First-principles data

We ran CCSD(T)//ωB97X-D3(BJ) on the InH(NH2)⁻ + H dissociation channel of electron attachment to an isolated InH2(NH2) molecule (remark: not checked against measurements; a structure keeps a stray imaginary mode) and found that its 0 K thermochemical threshold energy is 1.50 eV.